DFT results

gas-phase dissociation tBuCl → CH3CClCH3 + CH3, parent molecule: tert-butyl chloride / PBE0-D3(BJ)//ωB97X-D3(BJ) (remark: not checked against measurements) / bond dissociation energy (BDE) at 0 K 3.49 eV
AlN(0001) with three NH2 and one NH3 per four surface Al atoms, reaction NH2* + aniline → NHPh* + NH3, A = 1.00 nm² per cell / HSE06-D3(BJ)//r2SCAN+rVV10 (remark: not checked against measurements; the polar slab has an unscreened field) / ΔE_rxn (separated reactants → adsorbed products) -0.04 eV
silicon-I, iron interstitial (Fe_i), defect charge +1, spin moment 3 μB, concentration 1·10²⁰ cm⁻³, neglecting scattering by free electrons and holes / r2SCAN + T-matrix and Boltzmann transport (remark: this method missed its lab check on dopants that give free carriers; leaves out scattering by the defect's spin or reorientation; rough, as its electronic state depends on the k-points) / lattice thermal conductivity κL at room temperature with the defect modeled as a massless force-constant perturbation 122 W/mK
bare α-Al2O3(0001), O atom (bonded to C and Si, and to Al of the surface) of intact adsorbed Si(OEt)4, coverage 0.73 per nm² / r2SCAN+rVV10 / internuclear distance of the oxygen-carbon bond 1.50 Å / internuclear distance of the oxygen-silicon bond 1.68 Å / oxygen–aluminum bond distance to the surface 1.91 Å / z coordinate relative to the highest non-hydrogen atom of the slab without adsorbate 2.2 Å
α-quartz SiO2 in P3221, interstitial H, net spin 1 μB at charge 0 and 0 μB at charge -1 / r2SCAN (remark: one charge is never the lowest (negative U); such energies were too low in their lab check) / Eem for electron capture at q = 0 (vertical, if radiative) 0.13 eV / vertical photoionization energy for electron emission from charge state -1 5.16 eV / vertical optical emission energy, defect to valence band, charge -1 before capture 1.45 eV / Franck-Condon photoionization energy for hole release from charge 0 6.47 eV
Si dangling bond with back-bonds to two Si and one O near the interface between SiO2 and Si0.75Ge0.25(001) pseudomorphic to Si, 0.7 Å into the Si0.75Ge0.25 from interface 2, total charge 0, reaction: Si• + H2O → Si-OH + H / LC-ωPBE + transition-state theory with a kT/h prefactor (remark: one path at one site in one model; the released atom ends up bonded, not free; an end point may not be fully relaxed; more than one step, with one saddle converged; not checked against measurements) / log10 k_−1 (k_−1 in s⁻¹, reverse step, ZPE-corrected) at 125 °C -3.8 / log10 k_−1 (k_−1 in s⁻¹, reverse step, ZPE-corrected) at 400 °C 3.3
tantalum nitride in P-6m2, freestanding [0001]-oriented nanowire, 0.62 nm in diameter,, 8-atom Ta4N4 repeat unit, axial transport at 300 K / RPBE on rescaled r2SCAN geometries (remark: not checked against measurements; partly reconstructed from the ideal cut) / ballistic quantum conductance at ΔEF = -0.2 eV 2.03 G₀ / ballistic quantum conductance at ΔEF = -0.1 eV 2.28 G₀ / ballistic quantum conductance at ΔEF = +0.1 eV 2.06 G₀ / ballistic quantum conductance at ΔEF = +0.2 eV 3.29 G₀
hydroxylated rutile SnO2(110), with 4.7 terminal OH and 4.7 bridging OH per nm², after adsorbing 4.7 HF per nm², removal of one surface atom as H2O(g), surface area of 1.29 nm² per cell / HSE06//r2SCAN+rVV10 (remark: not checked against measurements; an upper bound; sensitive to the slab's thickness) / energy required for removal at the least strongly held site found, any ligands being taken from the surface 0.78 eV
amorphous ternary oxide containing indium and gallium in a mole ratio of 1 to 1, O atom (bonded to 2 In and 1 Ga at 1.84 to 2.24 Å), defect-free, melt-quenched sample 1 / r2SCAN with semicore states (remark: such values missed their lab check; a learned potential made the glass) / C_Q(¹⁷O) 5.65 MHz
(Mg, Ta)-codoped w-AlN with Mg on 16.7% and Ta on 8.33% of cation sites, (0001) monodomain film, in-plane biaxial strain -3%, a single quasi-random Al36Mg8Ta4N48 configuration / PBEsol (remark: the same calculation in r2SCAN+rVV10 missed its lab check) / out-of-plane d33,f of a substrate-clamped film 3.48 pm/V
asymmetric 27.8° grain boundary (2 -8 7)/(-10 4 1) (Σ13) in fcc Ir / PBEsol+SOC + Landauer transport (remark: the same calculation in r2SCAN missed its lab check) / specific resistance (resistance × area) 0.570 fΩ m² / average reflection probability R for electrons incident from the (2 -8 7) grain 52.0 % / average reflection probability R for electrons incident from the (-10 4 1) grain 52.8 % / area-normalized Landauer conductance 0.9196 ×10¹⁵ S/m²
one Mg atom replacing one Al atom 4.0 Å under the Al-terminated (110) face of Al3Ti / RPBE on rescaled rev-vdW-DF2 geometries (remark: the same calculation in rev-vdW-DF2 missed its lab check on pure metals) / E_sub (Mg replacing Al, solid Mg and Al as references) 1.02 eV
Os in P63/mmc, free-standing 0.69 nm thick (11-20) film, 5 atomic layers / RPBE on rescaled r2SCAN geometries / density of states at the Fermi level 1.35 states/(eV atom)
the gas-phase dissociative electron attachment e⁻ + SeOF → SeO⁻ + F / r2SCAN-D4//ωB97X-D3(BJ) (remark: not checked against measurements) / thermochemical threshold at 0 K 2.11 eV
an adatom of N on free-standing monolayer 2H-MoS2 / rev-vdW-DF2 (remark: the same atoms are lower as another defect; such values missed their lab check) / charge-state transition level (0/+) referenced to the VBM 0.33 eV / charge-state transition level (0/+) under the CBM 1.40 eV / (+1/0) charge transition level relative to the vacuum level -5.83 eV / charge-state transition level (−/0) referenced to the VBM 1.08 eV / charge-state transition level (−/0) under the CBM 0.65 eV / (0/-1) charge transition level relative to the vacuum level -5.08 eV
one arsenic atom incorporated on the niobium sublattice of NbSi2 at 1.2 Å below the silicon-terminated (10-12) face, optimized geometry has As off its nominal site / r2SCAN+rVV10 on rescaled rev-vdW-DF2 geometries (remark: the same calculation in rev-vdW-DF2 missed its lab check on pure metals; metastable, as a structure with a displaced host atom lies lower; reference state: metastable, as a structure with a displaced host atom lies lower) / energy of the impurity at this site relative to the same kind of site 4.1 Å deep (negative means more stable here) -2.02 eV